Computed values

In the lab, SnO (P4/nmm) shows an ionisation energy of 4.65 eV (film, p-type, measured in air, photoelectron spectroscopy in air). Within PBE+D3(BJ), a sheet of SnO (space group No. 31) (4L) is found to have an ionization potential (IP) of 4.9 eV.
Within DFT-PBE, the point defect Ni_Fe in BaFeF4 (space group No. 36) (1 in every 4 substituted) is found to have a unit cell dimension a of 4.284 Å, a b-axis length of 14.99 Å, a unit-cell edge length c of 5.924 Å, an average distance from the impurity site to the 6 nearest atoms of 2.130 Å and a relative change in mean atomic volume of -0.436 %.